DFT results

Formula	Symmetry	Case	Theory	Remark	Result
SrVB<sub>4</sub>	P6/mmm	-	PBEsol	-	formation energy per atom -0.4 eV atom⁻¹
Zr<sub>2</sub>Al<sub>3</sub>	Fdd2	-	PBEsol	-	electronic density of states near the Fermi level (within about 0.2 eV) 0.571 states/eV per atom
Mg<sub>3</sub>Y<sub>2</sub>Lu<sub>2</sub>Co<sub>2</sub>	C2/m	C2/m order with 42% unlike pairs	r2SCAN	-	formation energy per atom -0.1 eV atom⁻¹
HfTi<sub>5</sub>Sn<sub>4</sub>	P4/m	-	PET-OMat-S (machine-learned potential)	without LO-TO splitting	highest phonon wavenumber at q = 0 (without LO–TO splitting) 265 cm-1
TlPbGeO<sub>3</sub>F	P-6m2	at 10 GPa	HSE06	-	volume 17 Å3/atom
LuHBrI	P-3m1	P-3m1 order with 25% unlike pairs	vdW-DF	doubtful: it includes the strain energy of another functional's geometry	energy relative to the P-3m1 ordering with 10% unlike pairs 0.031 meV atom⁻¹
Ti<sub>3</sub>Si	Pm-3n	-	MS-B86bl	-	volume 16 Å3/atom
Sr2Mn2OSe2F2	I4/mmm	no spin	BEEF-vdW	-	calculated band gap 0.0 eV
TiMnTe<sub>4</sub>	P-3m1	+3% biaxial strain in the (0001) plane, other dimensions held	rev-vdW-DF2	-	mean nearest-neighbour distance 2.741 Å; smallest first-neighbour distance of titanium 2.796 Å; longest Ti bond length in the first coordination shell 2.796 Å
Cu2FeAlO4	P-3m1	-	r2SCAN	doubtful: it includes the strain energy of another functional's geometry	formation energy per atom -1.7 eV atom⁻¹
H<sub>4</sub>GeNI<sub>3</sub>	R3	-	LDA	doubtful: it relaxed to a cell whose proportions differ from the given one's by over 8%	volume 21 Å3/atom
Mg2VO3	Immm	+2% uniaxial strain along [010]	PBEsol	-	volume 9 Å3/atom
CoZn<sub>6</sub>Pd	P4/mmm	-	BEEF-vdW	-	volume 14 Å3/atom
Ru2RhAgAl6	Amm2	-	LDA	doubtful: it includes the strain energy of another functional's geometry	formation energy per atom -0.6 eV atom⁻¹
Cd<sub>2</sub>Hg<sub>2</sub>ZnSe<sub>3</sub>S<sub>2</sub>	Cm	+2% biaxial strain in the (100) plane	TPSSh	-	calculated E<sub>g</sub> (direct) 0.805 eV
Zn3Cd2SeSTe3	Cm	-	HSE06	-	calculated band gap 1.1 eV